DFT results

Task: estimate the r2SCAN+rVV10 result for a neutral Si atom on Ga's site in clean GaP(001)-2×4 with mixed dimers (2.36 nm² cell) (remark: the reference's carrier lies at the surface, so it depends on that one's depth).
Answer: average length of the bonds to the host lattice formed by silicon in the topmost atomic plane 2.41 Å, mean length of the Si atom's bonds to the host (in the second atomic layer (a fourfold site next to one cation)) 2.39 Å, mean length of the Si atom's bonds to the host (in the second atomic layer (a fourfold site next to two cations)) 2.43 Å, mean length of the Si atom's bonds to the host (in the second atomic layer (a threefold site next to one cation)) 2.39 Å, mean length of the Si atom's bonds to the host in the fourth atomic layer 2.25 Å and average Si–host bond length for Si in the sixth atomic layer 2.27 Å